Simulation summary

[r²SCAN ΔSCF on r²SCAN+rVV10 geometries] (101) face of alpha-cristobalite SiO2 carrying 4.9 hydroxyls per square nanometre as single silanols, O atom (in a molecule with no bond to the surface; bonded to C and Pd; one of 4 alike) of intact adsorbed Pd(acac)2, θ = 0.61 nm⁻² (remark: not checked against measurements): core-level O 1s binding-energy shift (relative to O bonded to C and Pd in gaseous Pd(acac)2) = 0.76 eV, initial-state part of the O 1s shift (relative to O bonded to C and Pd in gaseous Pd(acac)2) = 1.29 eV, final-state (screening) part of the O 1s shift (relative to O bonded to C and Pd in gaseous Pd(acac)2) = -0.53 eV
[HSE06 hybrid DFT] orthorhombic Hf0.5Zr0.5O2(100) on amorphous Al2O3, O atom (bonded to 3 Al at 1.78 to 1.83 Å; 2.6 Å from the defect's centre; 2.3 Å into the amorphous Al2O3 from the interface) at an O vacancy (charge 0; at the interface) in a stack (remark: one small model of the interface; the alloy is an ordered stand-in): ground-state intrinsic atomic orbital (IAO) charge on the oxygen atom = -0.90 e
[DFT (PBEsol)] zinc-blende boron nitride, diffusion of the C_N-V_N complex, path: the lowest for long-range travel, charge 0 (remark: not checked against measurements): lowest principal value of the migration dipole tensor, P_saddle − ⟨P_ground⟩ with the ground state averaged over its orientations (positive when it dilates the lattice) = -10.9 eV, intermediate principal component of the activation elastic dipole, saddle point minus orientation-averaged ground state (positive if it expands the crystal) = 5.2 eV, max. principal value of the migration dipole tensor, transition state minus orientational average of the ground state (> 0 for expansion) = 32.9 eV
[r²SCAN ΔSCF] amorphous indium zinc oxide with an atomic In:Zn ratio of 1:1, O atom (neighbours Zn at 1.95 Å (which has 4 O), In at 2.07 Å (5 O), In at 2.13 Å (5 O); 3.56 Å from the defect) at an O vacancy (charge 0; the missing O was bonded to 1 In and 3 Zn; nearest metals In at 1.5 Å, Zn at 1.9 Å, Zn at 2.2 Å, Zn at 2.9 Å and Zn at 3.3 Å) (remark: not checked against measurements; a learned potential made the glass): O 1s core-level shift (CLS) from the mean O binding energy in the pristine film = -0.43 eV
[rev-vdW-DF2] CH3CH2CH2CH2 adsorbed on η2-CuAl(001) terminated by Al and Cu (axes b < c < a): shortest C–Al bond length between adsorbate and surface = 2.01 Å, longest C-C bond length in the adsorbate = 1.53 Å
[r2SCAN meta-GGA] cubic niobium mononitride (NbN) (space group Fm-3m), stretched equally in all directions within (100), thickness unconstrained (remark: in r2SCAN the structure is unstable, or nearly so, even before it's strained): through-thickness strain at 0.8% equibiaxial strain = -0.3 %, through-thickness strain at 2% equibiaxial strain = -0.8 %, through-thickness strain at 4% equibiaxial strain = -1.6 %, through-thickness strain at 6% equibiaxial strain = -2.4 %, through-thickness strain at 8% equibiaxial strain = -3.2 %, through-thickness strain at 10% equibiaxial strain = -3.9 %
[ωB97M-V//ωB97X-D3(BJ)] the gas-phase dissociation MnCp(CO)(SMe2)⁺ → Mn(CO)(SMe2)⁺ + Cp (remark: not checked against measurements; a ground state's spin is unsure): energy of dissociation at 0 K = 3.37 eV
[DD-PBE0 on r²SCAN geometries] molybdenum interstitial in amorphous La2Si2O7, q = +2, E_F = E_g/2 above the VBM, average of the lowest-energy sites of all cells (remark: not checked against measurements; a learned potential made the glass): insertion energy relative to an isolated Mo atom = -4.19 eV
[HSE06 on r²SCAN geometries] amorphous In-Ga-Zn oxide (In:Ga:Zn = 3:2:1), O atom (bonded to 2 In and 2 Zn; 3.81 Å from the defect) at an O vacancy holding one H (charge +1; as H on metal; the missing O was bonded to 2 In, 1 Ga and 1 Zn; nearest metals In at 2.0 Å, In at 2.1 Å, Ga at 2.7 Å, Zn at 2.9 Å and Zn at 3.0 Å) (remark: such values missed their lab check; a learned potential made the glass): ¹⁷O C_Q = 2.35 MHz
[DD-PBE0 on HSE06 geometries] β-Si3N4 (space group P63/m), Hg on Si's site, charge +1, spin 3/2, about C1 symmetry, nucleus: N with 2 Si at 1.71 to 1.73 Å and 1 Hg at 2.06 Å, 3.45 Å from the atom with the most spin (remark: the ground state is unsure): ¹⁴N isotropic hyperfine coupling constant = 7.72 MHz, ¹⁴N anisotropic hyperfine constant b (A∥ = a + 2b) = 10.1 MHz, ¹⁴N quadrupole coupling constant e²qQ/h = 3.63 MHz, net spin within the atom's Voronoi cell = 0.664 electrons
[rev-vdW-DF2] CH3CH2C on aluminum-terminated D0₂₃-structured ZrAl3(110): shortest C–Al bond length between adsorbate and surface = 1.92 Å, shortest C–Zr bond length between adsorbate and surface = 2.53 Å, longest C-C bond length in the adsorbate = 1.55 Å, longest C-H bond length in the adsorbate = 1.11 Å
[r²SCAN ΔSCF on r²SCAN+rVV10 geometries] bare Ir(111), Si atom (bonded to 2 Cl, and to 3 Ir of the surface) of intact adsorbed SiCl2, coverage 0.98 per nm² (remark: its lab check passed, but had no case like this; at best metastable, as a reacted form is lower): E_B(Si 2p3/2) (E_F = 0, calibrated to one experimental line) = 100.45 eV
[r²SCAN with HSE06 band edges] B-tantala, Bi_Ta center (remark: a further charge may be stable): highest stable charge q = 1 e
[r²SCAN+rVV10] free-standing (001) slab of antipolar orthorhombic (Pbca) ZrO2 with 6 cation layers, indexed on a 10.1 × 5.3 × 5.1 Å cell, clean surfaces, 1 Ti substituting for Zr per 53 Å² cell, dopants in the central layers (remark: not checked against measurements): E_sol (from rutile TiO2, releasing m-ZrO2) = 0.500 eV per Ti, magnitude of the doping-induced change in the vacuum-level step = 0.03 eV
[r²SCAN ΔSCF] monoclinic hafnia, S_O–La_Hf center, charge +1, on the O site with 3 Hf at 2.04 to 2.14 Å, atom: O with 2 Hf at 1.98 to 2.12 Å and 1 La at 2.24 Å, 2.2 Å from the defect (remark: such values missed their lab check): oxygen 1s core-electron binding energy minus its value at the same site in the defect-free lattice = -0.21 eV, O 1s BE shift referenced to the mean over O sites in the pristine host = -0.46 eV, initial-state O 1s binding-energy shift with respect to the corresponding site in the pristine crystal = -0.16 eV, final-state contribution to the O 1s core-level shift relative to the same site in the perfect crystal = -0.05 eV
[HSE06 ΔSCF on r²SCAN geometries] amorphous gallium zinc oxide with an atomic Ga:Zn ratio of 1:1, Zn atom (with a share of the trapped electrons; neighbours O at 1.85 and 2.36 Å; nearest metal Ga at 2.39 Å; 1.89 Å from the defect) at an O vacancy (charge 0; the missing O was bonded to 2 Ga and 1 Zn; nearest metals Ga at 1.7 Å, Zn at 1.9 Å, Ga at 2.9 Å, Ga at 3.0 Å and Ga at 3.6 Å) (remark: not checked against measurements; a learned potential made the glass; includes a lasting rearrangement of the glass): Zn 2p core-level shift (CLS) from the mean Zn binding energy in the pristine film = 0.73 eV
[r²SCAN on r²SCAN+rVV10 geometries] bare cubic TaN(100), distorted, Si atom (bonded to 3 H and Si, and to N of the surface) of intact adsorbed Si2H6, coverage 0.65 per nm² (remark: the thin slab distorts; the surface is metastable, as it has a lower form; at best metastable, as a reacted form is lower): Bader atomic charge q(Si) in the electronic ground state = 1.93 e, Bader charge of Si with the core hole (hole charge included) = 0.84 e, Bader electrons gained by the adsorbate upon core-hole creation (overestimates the charge transfer) = 0.94
[HISS] aluminum nitride (AlN), Re_Al center, total magnetization (μB): 0 for q = 0, 1 for q = -1, metastable minimum for q = -1 (remark: such barriers missed their lab check, and real ones can be far lower): ΔE_b for e⁻ capture (Marcus), initial charge state 0 = 0.15 eV
[optB86b-vdW] bilayer of α-In2Se3-type In2S3 (fourfold side up) on α-In2Se3-type In2S3 (fourfold side down) sliding from AbBcA BcAaB to AbBcA CaBbC stacking, stacking sequence read from the bottom up, capital letters denote anions (remark: not checked against measurements; this method probably binds layers somewhat too strongly): interlayer binding energy (in AbBcA BcAaB stacking) = 20.11 meV/Å²
[LC-ωPBE-D3(BJ)/SMD//B3LYP-D4] aqueous reaction B(NH2)2(NHB(OH)(NH2)) + H3PO4 → B(NH2)3 + P(O)(OH)2(OB(OH)(NH2)), purely implicit solvation in pure water, undissociated molecules at 1 M (remark: checked against only a few measurements): Gibbs free energy of reaction at 25 °C = -29.8 kJ mol⁻¹
[r²SCAN+rVV10] As3≡Ga• dangling bond near the HfO2/GaAs(110) interface, 1.0 Å into the GaAs from interface 1, the upper (110) face of GaAs against HfO2, total charge 0, reaction: Ga• + H2O → Ga-OH + H (remark: one path at one site in one model; the released atom ends up bonded, not free; may include a change elsewhere in the stack; not checked against measurements): E_TS relative to neutral DB + H2O(g) = 0.35 eV, final-state energy on the reaction path, measured from the unreacted neutral dangling bond and isolated H2O = -0.79 eV
[harmonic transition-state theory on RPBE//rev-vdW-DF2] the reaction Al(CH3)2Cl* → Al(CH3)Cl* + CH3* on Al-terminated Al3Ti(110) precovered with 3.6 CH3CH(CH3)O per nm², 1.4 nm² cell (remark: the layer rearranges into a higher form than its reference, and a lower one may exist; no saddle, and the path may rise further; may be too fast, as any rise to the separated fragments isn't counted): base-10 logarithm of the reaction probability per incident gas molecule at 300 °C, if not blocked by the layer = -21.7
[HSE06-D3//r²SCAN+rVV10] atomic N adsorbed on GaN(0001), with three F for every four top Ga atoms, θ = 0.95 nm⁻² (remark: not checked against measurements; the slab has an unscreened polarization field; a bond of the surface opens): E_ads (negative for stable adsorption) = -2.08 eV, E_ads (vs. ½ N2) = 2.82 eV
[PBE0-D3(BJ)/SMD//B3LYP-D4] aqueous cleavage of the Si-O bond of Si(OH)-O at a corner of the cube Si8O12, whose other corners bear H (a cluster model of SiO2) by acid hydrolysis with H3O⁺, 3 additional explicit H₂O, etchant at 1 mol L⁻¹, associative reaction path (remark: this method missed its lab check; in ωB97M-V/SMD it lies below a neighboring minimum, so is no barrier from that side; probably too high, as the hydronium must stay beside the bond): free energy of the second transition state (2 hydrogen transfers) with respect to the isolated reactants at 25 °C = 96.6 kJ mol⁻¹
[LAK on r²SCAN geometries] amorphous indium gallium oxide with an atomic In:Ga ratio of 1:2, Ga atom (bonded to 5 O; 2.52 Å from the defect) at an O vacancy (charge +2; the missing O was bonded to 3 In and 1 Ga; nearest metals In at 2.3 Å, In at 2.3 Å, Ga at 2.5 Å, In at 2.9 Å and Ga at 3.6 Å) (remark: such values missed their lab check; a learned potential made the glass; includes a lasting rearrangement of the glass; the sign means little, as η is near 1): nuclear quadrupole coupling constant C_Q of ⁷¹Ga = -11.2 MHz
[RPBE//rev-vdW-DF2] reaction Ti(N(CH3)2)3(Cp)* → Ti(N(CH3)2)2(Cp)* + N(CH3)2* on Si-terminated TiSi(210) (axes b < c < a) (remark: the reactant is unbound in this method, so this means little): activation barrier relative to the adsorbed reactant = 0.94 eV
[HISS] interstitial H near the interface of Si3N4 on the polar faces of Al0.25Ga0.75N, 2.0 Å into the amorphous Si3N4 from interface 2, the N face, (000-1), of Al0.25Ga0.75N against Si3N4, bonded to 1 N at charge +1, bonded to 1 N at charge -1 (remark: one site in one model; a metastable level in HSE06; the defect moves or rebonds away from this site; the H stays a proton, with its electrons on the stack's own atoms; the same calculation in HSE06 missed its lab check): E(+1/0) − E_V, with E_V of Al0.25Ga0.75N = 4.01 eV
[r2SCAN meta-GGA] amorphous In-Ga-Zn oxide (In:Ga:Zn = 1:4:1), O atom (bonded to 2 Ga and 1 Zn; to 1 In, 1 Ga and 2 Zn without the defect; 3.12 Å from the defect) at an O vacancy (charge +2; the missing O was bonded to 3 Ga; nearest metals Ga at 2.3 Å, Ga at 2.3 Å, Ga at 2.9 Å, Zn at 3.0 Å and Ga at 3.0 Å) (remark: such values missed their lab check; a learned potential made the glass; includes a lasting rearrangement of the glass): ¹⁷O C_Q = 5.94 MHz, electric-field-gradient (EFG) asymmetry η = 0.46
[r²SCAN+rVV10] F-covered Si0.5Ge0.5(100) surface (2×1, 1 F on each dimer atom), etch step H(g) → H (on the site's neighbour Ge), with the surface's Ge-Ge parted (the first reaction of H• near the Si-Ge back bond of (*Ge)(*GeF)(*Si)SiF), near the site: one Ge that starts bonded to Si at 2.39, Ge at 2.44, Ge at 2.44 and Ge at 2.45 Å, 1.22 nm² cell (remark: this method missed its lab check on barriers; another bond may react more easily; no saddle was found; one random arrangement of the alloy; semilocal DFT tends to lower or remove radicals' barriers): activation energy barrier with the start of the path taken as zero = 0.00 eV
[HISS] As dangling bond (backed by two Ga) with Se in place of the As near the interface of Al2O3 on As-terminated GaAs(001), 0.7 Å deep in GaAs, interface 1, top As-terminated GaAs(001)/Al2O3 interface (remark: one site in one model; the same calculation in HSE06 missed its lab check): E(+2/0) − E_V, with E_V of GaAs = 0.05 eV
[rev-vdW-DF2] bare Al(111), ordered monolayer of the carboxylic acid C12H22O2 (R-COOH → RCOO* + ½ H2, R = undec-10-enyl), 3.63 molecules per nm², 1 per cell (remark: this kind of calculation missed its lab check): film thickness from the topmost atom of the uncoated substrate to the topmost atom of the monolayer, ignoring hydrogen = 11.6 Å
[PBEsol on HSE06 geometries] c-indium(III) oxide, Ag_In center, charge +1, spin 1/2, on the In site with 6 O at a mean 2.18 Å, about Ci symmetry, nucleus: In with 6 O at 2.13 to 2.22 Å, 3.87 Å from the atom with the most spin, mean of 2 alike: net spin within the atom's Voronoi cell = 0.002 electrons